Crystal & Space group & Method & Formation energy [eV atom⁻¹] \\
\hline
tricalcium tellurate (Ca3TeO6) & R-3, No. 148 & DFT-r2SCAN & -2.6 \\